Computed values

Task: estimate the r²SCAN result for the (10-10) face of La2Ti3O9 (P-3c1).
Answer: ionization potential 6.67 eV

Task: estimate the r2SCAN+rVV10 result for Li4Sn (R-3m).
Answer: density 2.73 g/cm³, energy above competing phases 15 meV/atom, cohesive energy 2.37 eV/atom and states at Fermi level 0.19 per eV per atom